First-principles data

When HoGaBr6 [R-3m] is calculated with r2SCAN+rVV10, the formation enthalpy is -1.37 eV per atom.
When LiBr [F-43m] is calculated with r2SCAN, the formation enthalpy is -1.74 eV per atom. Experimentally, LiBr (NaCl type, Fm-3m) has a formation enthalpy of -83.9 kcal/mol, or -1.82 eV/atom (298 K).